Computed values

Calculations on the (110) surface of chalcopyrite AgInSe2 in I-42d (8.6 Å film) with GGA-PBEsol yield a valence band maximum below the vacuum level of 5.62 eV.
With r²SCAN+D3(BJ), we obtain for the (001) surface of Na2Be2O3 in P21/c (4.9 Å film) a valence band maximum below the vacuum level of 4.92 eV.